{"compound": "aqueous [In(C2H3N3)2(H2O)4]³⁺", "system": "octahedral, singlet, ligand bound by 2 ring N, protonated at ring N ×2; ligand, in any protonation state: 1,2,4-triazole", "method": "ωB97M-V/SMD//B3LYP-D4 with no outer waters", "Wiberg bond order from In to the ligand's ring N": 0.41, "Wiberg bond order from In to water": 0.30}